{"compound": "TiVC (titanium vanadium carbide)", "space_group": "I-42d, no. 122", "method": "phonons alone in r2SCAN, at 300 K", "electronic mean free path ℓ at room temperature [nm]": 4.3, "phonon contribution to the electrical resistivity at room temperature [micro-ohm cm]": 44.25}
{"compound": "RbBiTe2", "space_group": "R-3m", "method": "HSE06", "calculated smallest valence-to-conduction band separation at the same k-point [eV]": 1.85}
{"compound": "Cu2InGaS4", "space_group": "I-42m", "system": "(001) surface", "method": "r²SCAN", "remark": "may be polar", "surface formation energy [J/m^2]": 1.30}
{"compound": "As1 In4 Se3", "space_group": "I4/mmm, no. 139", "method": "r2SCAN+rVV10", "minimum plasma energy over polarizations [eV]": 6.08, "principal plasma energy ratio ħω_p,mid/ħω_p,max": 1, "solar absorptivity of a planar surface [%]": 42, "visible light transmission (VLT) at 10 nm film thickness [%]": 56, "plasmonic quality factor −ε1/ε2 at 633 nm": 0.00, "reflectivity R(λ = 633 nm) [%]": 17}